Relaxed structures from a DFT study of CCHCHCC adsorbed on Rh(211) precovered with 16.9 O per nm²

They can include metastable forms and reference structures, such as a clean host or a free molecule. Learned potentials proposed many of the starting structures, and made any amorphous part.

A slab (C5H2O18Rh72), relaxed in rev-vdW-DF2 with the first 36 atoms held:
97
Lattice="10.4379 0 0 -2.0876 10.227 0 0 0 25" pbc="T T F"
Rh 9.394 0.852 6
Rh 7.307 2.557 6
Rh 5.219 4.261 6
Rh 3.131 5.966 6
Rh 1.044 7.67 6
Rh -1.044 9.375 6
Rh 3.479 0 6.778
Rh 1.392 1.704 6.778
Rh -0.696 3.409 6.778
Rh 7.654 5.114 6.778
Rh 5.567 6.818 6.778
Rh 3.479 8.523 6.778
Rh 5.915 0.852 7.556
Rh 3.827 2.557 7.556
Rh 1.74 4.261 7.556
Rh -0.348 5.966 7.556
Rh 8.002 7.67 7.556
Rh 5.915 9.375 7.556
Rh 0 0 8.334
Rh 8.35 1.704 8.334
Rh 6.263 3.409 8.334
Rh 4.175 5.114 8.334
Rh 2.088 6.818 8.334
Rh 0 8.523 8.334
Rh 2.436 0.852 9.112
Rh 0.348 2.557 9.112
Rh 8.698 4.261 9.112
Rh 6.611 5.966 9.112
Rh 4.523 7.67 9.112
Rh 2.436 9.375 9.112
Rh 6.959 0 9.89
Rh 4.871 1.704 9.89
Rh 2.783 3.409 9.89
Rh 0.696 5.114 9.89
Rh -1.392 6.818 9.89
Rh 6.959 8.523 9.89
Rh 9.416 0.836 10.614
Rh 7.294 2.566 10.641
Rh 5.211 4.271 10.627
Rh 3.148 5.983 10.632
Rh 1.052 7.666 10.638
Rh -1.03 9.341 10.617
Rh 1.413 1.709 11.385
Rh -0.703 3.439 11.423
Rh 7.656 5.13 11.432
Rh 5.57 6.836 11.441
Rh 3.489 8.533 11.438
Rh 1.406 10.212 11.444
Rh 1.775 4.317 12.142
Rh 5.915 0.88 12.204
Rh 3.881 2.604 12.178
Rh -0.37 5.971 12.154
Rh 5.91 9.413 12.211
Rh 7.994 7.689 12.254
Rh 2.086 6.8 12.928
Rh 10.43 0.028 12.96
Rh 8.364 1.727 12.952
Rh 6.359 3.422 13.038
Rh 4.21 5.104 12.977
Rh -0.045 8.472 12.961
Rh 0.276 2.563 13.797
Rh 2.343 0.807 13.929
Rh 8.826 4.386 14.005
O 3.482 2.39 14.144
O 1.341 4.208 14.101
O 5.516 0.599 14.16
Rh 6.572 5.955 14.192
Rh 2.215 9.246 14.202
O 5.554 9.163 14.158
Rh 4.368 7.568 14.287
O 7.805 7.57 14.258
C 9.609 1.053 14.433
C 7.617 2.771 14.427
O 5.37 4.423 14.434
O 3.182 6.023 14.431
O 1.036 7.598 14.446
O -0.892 9.541 14.409
Rh 0.776 5.693 15.443
O 7.997 5.298 15.543
Rh 2.116 3.073 15.565
O 5.717 7.009 15.586
O 3.418 8.676 15.62
C 9.166 0.611 15.662
Rh 4.274 1.33 15.69
C 7.533 2.475 15.813
Rh 6.813 8.862 15.802
Rh 6.677 0.091 15.914
Rh 8.993 6.861 15.969
H 6.913 3.131 16.436
C 8.296 1.47 16.452
O 0.982 4.185 16.575
O 3.053 2.165 16.906
O 0.135 6.768 16.879
O 8.101 8.187 16.988
O 5.363 0.821 17.113
O 5.603 9.334 17.205
H 8.322 1.425 17.543

A slab (C5H2O18Rh72), relaxed in rev-vdW-DF2 with the first 36 atoms held:
97
Lattice="10.4379 0 0 -2.0876 10.227 0 0 0 25" pbc="T T F"
Rh 9.394 0.852 6
Rh 7.307 2.557 6
Rh 5.219 4.261 6
Rh 3.131 5.966 6
Rh 1.044 7.67 6
Rh -1.044 9.375 6
Rh 3.479 0 6.778
Rh 1.392 1.704 6.778
Rh -0.696 3.409 6.778
Rh 7.654 5.114 6.778
Rh 5.567 6.818 6.778
Rh 3.479 8.523 6.778
Rh 5.915 0.852 7.556
Rh 3.827 2.557 7.556
Rh 1.74 4.261 7.556
Rh -0.348 5.966 7.556
Rh 8.002 7.67 7.556
Rh 5.915 9.375 7.556
Rh 0 0 8.334
Rh 8.35 1.704 8.334
Rh 6.263 3.409 8.334
Rh 4.175 5.114 8.334
Rh 2.088 6.818 8.334
Rh 0 8.523 8.334
Rh 2.436 0.852 9.112
Rh 0.348 2.557 9.112
Rh 8.698 4.261 9.112
Rh 6.611 5.966 9.112
Rh 4.523 7.67 9.112
Rh 2.436 9.375 9.112
Rh 6.959 0 9.89
Rh 4.871 1.704 9.89
Rh 2.783 3.409 9.89
Rh 0.696 5.114 9.89
Rh -1.392 6.818 9.89
Rh 6.959 8.523 9.89
Rh 9.425 0.833 10.611
Rh 7.294 2.563 10.639
Rh 5.206 4.28 10.642
Rh 3.144 5.977 10.646
Rh -1.02 9.341 10.619
Rh 1.065 7.674 10.654
Rh 1.413 1.707 11.384
Rh -0.692 3.418 11.446
Rh 7.667 5.116 11.408
Rh 3.488 8.54 11.423
Rh 3.48 0.012 11.481
Rh 5.571 6.834 11.469
Rh -0.37 5.978 12.148
Rh 5.919 0.902 12.206
Rh 3.872 2.611 12.166
Rh 1.745 4.299 12.169
Rh 5.936 9.4 12.163
Rh 8.015 7.677 12.259
Rh 8.34 1.702 12.938
Rh 2.077 6.787 12.917
Rh 0.044 0.001 12.961
Rh 4.173 5.113 12.985
Rh -0.023 8.484 12.971
Rh 6.345 3.407 13.067
Rh 0.252 2.499 13.844
Rh 8.788 4.296 13.913
Rh 2.347 9.37 14.024
O 3.468 2.529 14.124
O 1.079 4.297 14.068
Rh 6.591 6.004 14.068
O 5.556 9.073 14.057
O 5.606 0.715 14.196
Rh 2.377 0.839 14.194
Rh 4.414 7.513 14.195
O 7.803 7.586 14.271
C 9.546 0.935 14.384
O 5.401 4.506 14.426
O -0.859 9.522 14.446
C 7.616 2.721 14.456
O 1.214 7.813 14.458
O 3.139 5.992 14.609
O 8.052 5.344 15.4
O 1.375 2.096 15.471
Rh 2.449 3.774 15.494
O 3.464 8.661 15.518
C 9.104 0.486 15.607
Rh 4.444 1.574 15.641
Rh 6.722 8.722 15.707
C 7.594 2.424 15.85
Rh 1.375 6.38 15.867
Rh -1.315 6.878 15.872
Rh 6.7 0.058 15.973
C 8.337 1.38 16.462
H 7.043 3.115 16.501
O 3.8 3.037 16.598
O 1.554 4.787 16.802
O 7.806 7.798 16.913
O 0.074 7.066 17.02
O 5.321 0.785 17.09
O 5.583 9.2 17.191
H 8.432 1.345 17.549

A slab (C5H2O18Rh72), relaxed in rev-vdW-DF2 with the first 36 atoms held:
97
Lattice="10.4379 0 0 -2.0876 10.227 0 0 0 25" pbc="T T F"
Rh 9.394 0.852 6
Rh 7.307 2.557 6
Rh 5.219 4.261 6
Rh 3.131 5.966 6
Rh 1.044 7.67 6
Rh -1.044 9.375 6
Rh 3.479 0 6.778
Rh 1.392 1.704 6.778
Rh -0.696 3.409 6.778
Rh 7.654 5.114 6.778
Rh 5.567 6.818 6.778
Rh 3.479 8.523 6.778
Rh 5.915 0.852 7.556
Rh 3.827 2.557 7.556
Rh 1.74 4.261 7.556
Rh -0.348 5.966 7.556
Rh 8.002 7.67 7.556
Rh 5.915 9.375 7.556
Rh 0 0 8.334
Rh 8.35 1.704 8.334
Rh 6.263 3.409 8.334
Rh 4.175 5.114 8.334
Rh 2.088 6.818 8.334
Rh 0 8.523 8.334
Rh 2.436 0.852 9.112
Rh 0.348 2.557 9.112
Rh 8.698 4.261 9.112
Rh 6.611 5.966 9.112
Rh 4.523 7.67 9.112
Rh 2.436 9.375 9.112
Rh 6.959 0 9.89
Rh 4.871 1.704 9.89
Rh 2.783 3.409 9.89
Rh 0.696 5.114 9.89
Rh -1.392 6.818 9.89
Rh 6.959 8.523 9.89
Rh 9.412 0.842 10.616
Rh 7.286 2.573 10.624
Rh 5.201 4.287 10.631
Rh 3.13 5.972 10.646
Rh 1.046 7.678 10.642
Rh -1.021 9.361 10.632
Rh 1.415 1.707 11.389
Rh -0.686 3.434 11.432
Rh 7.665 5.12 11.418
Rh 3.485 8.54 11.416
Rh 3.483 0.001 11.501
Rh 5.572 6.829 11.469
Rh 5.938 0.894 12.177
Rh 3.865 2.574 12.174
Rh 1.756 4.282 12.222
Rh -0.364 5.956 12.158
Rh 8.02 7.688 12.208
Rh 5.943 9.423 12.186
Rh 8.364 1.777 12.937
Rh 2.034 6.794 12.901
Rh -0.012 0.073 12.976
Rh 6.299 3.4 13.044
Rh 4.166 5.062 12.956
Rh -0.055 8.456 12.964
Rh 0.336 2.61 13.875
Rh 8.798 4.354 13.915
Rh 4.527 7.576 13.994
O 5.701 0.488 14.101
O 3.595 2.25 14.144
Rh 6.506 5.899 14.09
O 5.804 9.097 14.13
Rh 2.322 9.235 14.108
Rh 2.349 0.712 14.225
O 1.382 4.262 14.21
O 7.775 7.39 14.172
C 9.535 1.154 14.402
C 7.556 2.755 14.438
O 3.221 6.16 14.435
O 5.302 4.412 14.462
O 1.138 7.706 14.501
O -1.007 9.448 14.462
O 7.995 5.288 15.443
O 1.44 2.037 15.476
O 3.586 8.497 15.466
Rh 4.625 1.234 15.632
Rh 2.77 3.475 15.625
Rh 7.544 9.078 15.569
C 9.175 0.756 15.691
Rh -1.343 6.824 15.731
C 7.518 2.546 15.819
Rh 4.852 10.022 15.843
Rh 1.65 6.202 15.877
H 6.912 3.225 16.43
C 8.237 1.489 16.472
O 6.019 8.795 16.687
O 3.969 2.546 16.777
O 2.488 4.867 16.808
O 0.127 6.486 16.841
O -1.626 8.391 16.778
O 5.657 0.496 17.056
H 8.215 1.417 17.561

A slab (C5H2O18Rh72), relaxed in rev-vdW-DF2 with the first 36 atoms held:
97
Lattice="10.4379 0 0 -2.0876 10.227 0 0 0 25" pbc="T T F"
Rh 9.394 0.852 6
Rh 7.307 2.557 6
Rh 5.219 4.261 6
Rh 3.131 5.966 6
Rh 1.044 7.67 6
Rh -1.044 9.375 6
Rh 3.479 0 6.778
Rh 1.392 1.704 6.778
Rh -0.696 3.409 6.778
Rh 7.654 5.114 6.778
Rh 5.567 6.818 6.778
Rh 3.479 8.523 6.778
Rh 5.915 0.852 7.556
Rh 3.827 2.557 7.556
Rh 1.74 4.261 7.556
Rh -0.348 5.966 7.556
Rh 8.002 7.67 7.556
Rh 5.915 9.375 7.556
Rh 0 0 8.334
Rh 8.35 1.704 8.334
Rh 6.263 3.409 8.334
Rh 4.175 5.114 8.334
Rh 2.088 6.818 8.334
Rh 0 8.523 8.334
Rh 2.436 0.852 9.112
Rh 0.348 2.557 9.112
Rh 8.698 4.261 9.112
Rh 6.611 5.966 9.112
Rh 4.523 7.67 9.112
Rh 2.436 9.375 9.112
Rh 6.959 0 9.89
Rh 4.871 1.704 9.89
Rh 2.783 3.409 9.89
Rh 0.696 5.114 9.89
Rh -1.392 6.818 9.89
Rh 6.959 8.523 9.89
Rh 9.415 0.851 10.65
Rh 7.327 2.565 10.619
Rh 3.135 5.983 10.62
Rh -1.029 9.375 10.621
Rh 5.217 4.282 10.653
Rh 1.058 7.683 10.655
Rh 1.411 1.692 11.422
Rh 9.74 3.404 11.449
Rh 7.662 5.122 11.435
Rh 5.554 6.839 11.436
Rh 3.488 0.004 11.464
Rh 3.481 8.536 11.47
Rh -0.361 5.943 12.138
Rh 5.932 0.896 12.167
Rh 3.854 2.591 12.171
Rh 1.747 4.281 12.197
Rh 8.009 7.669 12.214
Rh 5.942 9.406 12.153
Rh 10.43 0.008 12.926
Rh 6.262 3.405 12.923
Rh 4.19 5.121 12.938
Rh 2.09 6.754 12.909
Rh -0.063 8.504 12.907
Rh 8.326 1.666 13.019
Rh 0.298 2.55 13.855
Rh 6.585 5.872 13.908
Rh 8.713 4.293 13.958
O 5.682 0.657 14.143
O 3.512 2.28 14.077
O 5.688 9.045 14.059
Rh 2.287 0.696 14.186
O 1.49 4.143 14.229
O 7.97 7.329 14.235
Rh 4.392 7.535 14.214
Rh 2.352 9.278 14.239
O 1.071 7.704 14.391
O 3.184 6.014 14.525
O -1.028 9.429 14.496
C 9.006 2.459 14.701
C 6.803 4.112 14.729
O -0.744 5.447 15.421
Rh 7.177 0.324 15.543
O 1.347 1.926 15.473
O 5.806 6.888 15.476
O 3.579 0.191 15.574
Rh 4.923 1.877 15.625
C 6.411 3.142 15.621
Rh 1.212 5.72 15.598
Rh -0.861 7.391 15.638
Rh 6.946 8.485 15.646
O 3.695 8.774 15.563
Rh 2.715 3.318 15.76
C 8.564 1.956 15.971
C 7.292 2.357 16.478
H 9.323 1.553 16.654
O 0.606 7.068 16.821
O 1.775 4.476 16.901
O 8.244 7.847 16.862
O 6.169 9.714 16.855
O 3.968 2.709 17.041
H 7.093 2.338 17.554

A slab (O18Rh72), relaxed in rev-vdW-DF2 with the first 36 atoms held:
90
Lattice="10.4379 0 0 -2.0876 10.227 0 0 0 25" pbc="T T F"
Rh 9.394 0.852 6
Rh 7.307 2.557 6
Rh 5.219 4.261 6
Rh 3.131 5.966 6
Rh 1.044 7.67 6
Rh -1.044 9.375 6
Rh 3.479 0 6.778
Rh 1.392 1.704 6.778
Rh -0.696 3.409 6.778
Rh 7.654 5.114 6.778
Rh 5.567 6.818 6.778
Rh 3.479 8.523 6.778
Rh 5.915 0.852 7.556
Rh 3.827 2.557 7.556
Rh 1.74 4.261 7.556
Rh -0.348 5.966 7.556
Rh 8.002 7.67 7.556
Rh 5.915 9.375 7.556
Rh 0 0 8.334
Rh 8.35 1.704 8.334
Rh 6.263 3.409 8.334
Rh 4.175 5.114 8.334
Rh 2.088 6.818 8.334
Rh 0 8.523 8.334
Rh 2.436 0.852 9.112
Rh 0.348 2.557 9.112
Rh 8.698 4.261 9.112
Rh 6.611 5.966 9.112
Rh 4.523 7.67 9.112
Rh 2.436 9.375 9.112
Rh 6.959 0 9.89
Rh 4.871 1.704 9.89
Rh 2.783 3.409 9.89
Rh 0.696 5.114 9.89
Rh -1.392 6.818 9.89
Rh 6.959 8.523 9.89
Rh 9.394 0.869 10.633
Rh 7.309 2.564 10.642
Rh 5.214 4.282 10.638
Rh -1.025 9.369 10.647
Rh 3.123 5.976 10.673
Rh 1.034 7.66 10.695
Rh 1.403 1.702 11.41
Rh 7.652 5.107 11.427
Rh 3.487 8.527 11.441
Rh 9.726 3.401 11.454
Rh 5.56 6.82 11.457
Rh 1.387 10.212 11.496
Rh 5.934 0.886 12.118
Rh 3.852 2.579 12.142
Rh 8 7.649 12.137
Rh 5.955 9.419 12.104
Rh 1.766 4.308 12.197
Rh -0.371 5.93 12.17
Rh 10.409 0.054 12.912
Rh 6.297 3.395 12.953
Rh 4.206 5.072 13.044
Rh 2.09 6.843 12.995
Rh -0.082 8.472 13.05
Rh 8.332 1.709 13.064
Rh 0.271 2.548 13.77
Rh 8.755 4.243 13.79
O 5.628 0.598 14.041
O 3.408 2.154 14.041
O 8.006 7.082 14.024
O 5.893 9.031 14.031
Rh 2.18 0.684 14.182
O 1.301 4.234 14.181
Rh 6.614 5.664 14.318
Rh 4.534 7.532 14.297
Rh 2.293 9.284 14.277
O 5.321 4.2 14.477
O 3.217 6.086 14.523
O -1.268 9.468 14.532
O 1.105 7.695 14.564
Rh 7.27 0.268 15.239
Rh 7.435 8.489 15.301
Rh 4.57 1.488 15.534
Rh 2.27 3.076 15.495
O 3.771 8.88 15.501
O 8.15 4.842 15.55
Rh 1.172 5.867 15.643
O 5.967 7.091 15.585
O 6.257 1.453 16.342
O 6.656 10.001 16.272
Rh -1.151 6.111 16.548
O 1.517 4.303 16.67
O 8.349 7.649 16.689
O 3.454 2.334 16.787
O 0.486 6.542 17.282
